Simulation summary

In₆Pd₆Sr [Immm] by DFT (r2SCAN) => interband ε2 (0.5 eV) 102, interband ε2 (0.75 eV) 46, interband ε2 (1 eV) 33, interband ε2 (1.25 eV) 25, interband ε2 (1.5 eV) 19, interband ε2 (2 eV) 17